Calculated properties

crystal; case; functional; remark; result
GaCl₃ adsorbed on the Ru(0001)(2×2)-O surface with O in hcp hollows at 1/4 ML; coverage 0.99 per nm², intact; vdW-DF2; "not checked against measurements; counts from the monomer, though the vapour can be largely dimers; at best metastable, as a reacted form is lower in r2SCAN+rVV10"; adsorption energy (negative if bound) -1.49 eV
CpH adsorbed on Si-terminated NiSi2(111); -; r2SCAN+rVV10//rev-vdW-DF2; the same calculation in rev-vdW-DF2 missed its lab check; "adsorption energy (negative if bound) -1.65 eV; formation energy (against CH4(g) and H2(g)) 5.11 eV"
AlClI₂ on Al/Rh-terminated RhAl(110); -; rev-vdW-DF2; "this method missed its lab check; a pose with a barely broken bond is lower; some starts fell apart, so it may be short-lived"; "adsorption energy (negative if bound) -2.57 eV; formation energy (against Al(s), HCl(g), HI(g) and H2(g)) -5.37 eV"
HBr adsorbed on Mo(110) with an N precoverage of 8.0 nm⁻²; 1.12 nm² cell; r2SCAN+rVV10//rev-vdW-DF2; the same calculation in rev-vdW-DF2 missed its lab check on clean surfaces; adsorption energy (negative if bound) -0.36 eV
SiH₃F/MoSi₂(110) (tetragonal phase, Mo/Si-terminated); -; optB88-vdW//rev-vdW-DF2; the same calculation in rev-vdW-DF2 missed its lab check; "adsorption energy (negative if bound) -1.21 eV; formation energy (against HF(g), SiH4(g) and H2(g)) -2.37 eV"
CF₂ adsorbate on Si(111) with a complete Si–Cl termination layer; coverage 0.87 per nm², intact; ωB97M-V//r2SCAN+rVV10; "not checked against measurements; at best metastable, as a reacted form is lower in r2SCAN+rVV10"; adsorption energy (negative if bound) -0.13 eV
InMe3 adsorbed on bare monoclinic HfO2(-111); coverage 0.76 per nm², intact; RPA@PBEsol//r2SCAN+rVV10; not checked against measurements; adsorption energy (negative if bound) -1.31 eV
C5Me5H adsorbed on hydroxylated α-Al2O3(0001), with 15.3 bridging OH per nm²; coverage 0.73 per nm², intact; RPBE-D3//r2SCAN+rVV10; not checked against measurements; adsorption energy (negative if bound) -1.06 eV
CO₂/Cl/Si₀.₅Ge₀.₅(100)-(2×1) with 1 ML Cl, i.e. one Cl per surface dimer atom; coverage 0.82 per nm², intact; HSE06-D3//r2SCAN+rVV10; "not checked against measurements; one random arrangement of the alloy"; adsorption energy (negative if bound) -0.14 eV
SiO adspecies on the Si-terminated (011) surface of PtSi (cell axes b < a < c); -; rev-vdW-DF2; this method missed its lab check; "adsorption energy (negative if bound) -2.61 eV; formation energy (against H2O(g), SiH4(g) and H2(g)) -1.30 eV"
Ru(chd)(CO)3 adsorbed on Al-terminated RuAl(100) precovered with 14.9 Al per nm²; 1.61 nm² cell, chd: 1,3-cyclohexadiene; optB88-vdW//rev-vdW-DF2; "the same calculation in rev-vdW-DF2 missed its lab check on clean surfaces; the surface itself rearranges; the layer is metastable"; adsorption energy (negative if bound) -1.22 eV
BCl₃ on unpassivated, bare Rh(111); coverage 1.01 per nm², intact; r2SCAN+rVV10; "this method missed its lab check; at best metastable, as a reacted form is lower in r2SCAN+rVV10"; adsorption energy (negative if bound) -1.75 eV
Cu(acac)2 adsorbed on α-cristobalite SiO2(101) with 4.9 single silanols per nm²; coverage 0.61 per nm², intact; HSE06-D3//r2SCAN+rVV10; the same calculation in r2SCAN+rVV10 missed its lab check; adsorption energy (negative if bound) -1.73 eV
bis(bis(trimethylsilyl)amido)tin adsorbed on bare Cu(111); coverage 0.67 per nm², intact; r2SCAN+rVV10; this method missed its lab check; adsorption energy (negative if bound) -2.46 eV
ethyl mercaptan adsorbed on the clean (0001) surface of cobalt; coverage 1.19 per nm², intact; rev-vdW-DF2; "the same calculation in r2SCAN+rVV10 missed its lab check; at best metastable, as a reacted form is lower in r2SCAN+rVV10"; adsorption energy (negative if bound) -1.29 eV
hexafluorobutadiene adsorbed on a free monolayer of MoS2; coverage 0.72 per nm², intact; ωB97M-V//r2SCAN+rVV10; not checked against measurements; adsorption energy (negative if bound) -0.47 eV
AlMe2Cl on the (110) face of bare GaSb; coverage 0.63 per nm², intact; ωB97M-V//r2SCAN+rVV10; "the same calculation in r2SCAN+rVV10 missed its lab check; counts from the monomer, though the vapour can be largely dimers"; adsorption energy (negative if bound) -1.44 eV
cyclo[CH2CH2CH2CH2CH2] adsorbed on Al-terminated γ-TiAl(110); -; r2SCAN+rVV10//rev-vdW-DF2; "the same calculation in rev-vdW-DF2 missed its lab check; the slab's lower magnetic state isn't used"; "adsorption energy (negative if bound) -0.35 eV; formation energy (against CH4(g) and H2(g)) 3.58 eV"
SiH2F2 adsorbed on Ni/Si-terminated NiSi(111); -; optB88-vdW//rev-vdW-DF2; the same calculation in rev-vdW-DF2 missed its lab check; "adsorption energy (negative if bound) -0.32 eV; formation energy (against HF(g), SiH4(g) and H2(g)) -2.91 eV"
MeOH adsorbed on bare anatase TiO2(101); coverage 0.86 per nm², intact; RPA+rSE@PBEsol//r2SCAN+rVV10; this method missed its lab check; adsorption energy (negative if bound) -1.32 eV
MgCp2 adsorbed on β-Si3N4(0001) with 6.0 NH2 and 6.0 NH per nm²; coverage 0.67 per nm², intact; RPBE-D3//r2SCAN+rVV10; "not checked against measurements; partly dissociated, with a bond stretched by over 18%"; adsorption energy (negative if bound) -0.90 eV
NMe3 adsorbed on TiN(111), with a full layer of O in the places of the next N, and H on one O in three; coverage 1.08 per nm², intact; rev-vdW-DF2; "not checked against measurements; an idealized termination"; adsorption energy (negative if bound) -1.10 eV
HCN on Al/Co-terminated CoAl(110); -; RPBE//rev-vdW-DF2; the same calculation in rev-vdW-DF2 missed its lab check; "adsorption energy (negative if bound) -1.47 eV; formation energy (against CH4(g), NH3(g) and H2(g)) 1.73 eV"
Ga(NMe2)3 adsorbed on hydroxylated β-Ga2O3(010), with 5.8 terminal OH and 5.8 bridging OH per nm²; coverage 0.73 per nm², intact; RPBE-D3//r2SCAN+rVV10; "not checked against measurements; counts from the monomer, though the vapour can be largely dimers; at best metastable, as a reacted form is lower in r2SCAN+rVV10"; adsorption energy (negative if bound) -1.58 eV